DFT results

cubic MgAg₂In (Fm-3m, No. 225), dilute Mn impurity
functional: DFT (r2SCAN)
remark: it replaces Mg; with a chemical potential of -0.46 eV for the replaced atom
solution energy relative to the elemental solute: 0.16 eV

wurtzite zinc sulfide
functional: r²SCAN with HSE06 band edges
p-type Fermi-level pinning energy relative to the valence band maximum: -0.45 eV
n-type pinning energy below the conduction band minimum: 0.20 eV

monoclinic AgCoF₅ (010) surface (C2/c, No. 15), outermost layer half a layer of Ag₂Co₂, subsurface 2 F, from the bulk band edges
functional: r²SCAN+U
EA: 7.08 eV

orthorhombic barium zinc oxysulfide (BaZnOS) (Cmcm, No. 63), (001) surface plane, outermost layer half a layer of BaZnS, subsurface O, from the bulk band edges
functional: DFT (r2SCAN)
IP: 4.19 eV